Calculated properties

formula	symmetry	system	theory	remark	result
4H-SiC	-	Cᵢ center, spin state with total moment 2 μB for defect charge 0 and 1 μB for defect charge -1, metastable form of the defect at charge -1	HISS	the spin is unsure; this method missed its lab check	E(0/-1) - E_VBM 3.23 eV; E_CBM - E(0/-1) 0.45 eV
2H-MoS2	P63/mmc	interstitial N	G0W0@r2SCAN + r2SCAN+rVV10 relaxation energies	a lower state may be missing; not converged with the cell's size; not checked against measurements	E(0/-1) - E_VBM 0.68 eV
zinc-blende ZnTe	-	N_{Te} center	DD-RSH-CAM + a hydrogenic model with r2SCAN's band mass	spin-orbit coupling matters here, and is left out; this method missed its lab check	E(0/-1) - E_VBM 0.07 eV; E_CBM - E(0/-1) 2.73 eV
Re_Zr in free-standing monolayer 1T-ZrS₂	-	-	dielectric-dependent range-separated hybrid r2SCAN	such values missed their lab check	E(+1/0) - E_VBM 0.61 eV; E_CBM - E(+1/0) 2.25 eV; charge-state transition energy E(+1/0) on the absolute vacuum scale -6.89 eV; E(0/-1) - E_VBM 2.27 eV; E_CBM - E(0/-1) 0.59 eV; charge-state transition energy E(0/-1) on the absolute vacuum scale -5.24 eV
zinc-blende GeSi	F-43m	N on Ge's site	DD-RSH-CAM	this method missed its lab check	E(0/-1) - E_VBM 0.65 eV; E_CBM - E(0/-1) 0.36 eV
β-Si₃N₄	-	Sb_{N} center, 3-fold Si-coordinated N site, mean distance 1.74 Å, total magnetic moment 0 μB for q = -2 and 1 μB for q = -3	r2SCAN	it has rearranged away from the named sites; one charge is never the lowest (negative U); this method missed its lab check	E(-2/-3) - E_VBM 4.57 eV; E_CBM - E(-2/-3) 0.42 eV
cubic SrTiO₃	-	Mo_{Ti} center	HSE06	less sure for a partly filled d or f shell; a charge may not be stable; the host's gap is unsure	E(+2/+1) - E_VBM 2.49 eV; E_CBM - E(+2/+1) 0.84 eV; E(+1/0) - E_VBM 2.72 eV; E_CBM - E(+1/0) 0.62 eV; E(0/-1) - E_VBM 2.88 eV; E_CBM - E(0/-1) 0.45 eV
interstitial O in amorphous In-Ga-Zn oxide (In:Ga:Zn = 5:1:3)	-	at a site where it rests at charge 0 as a peroxide ion, with O bonded to Zn at 2.03 Å, In at 2.18 Å, In at 2.65 Å, and O bonded to In at 2.10 Å, In at 2.16 Å	r2SCAN	a learned potential made the glass; not checked against measurements, and a related check on crystals missed; one site in one model	E(0/-2) - E_VBM 0.68 eV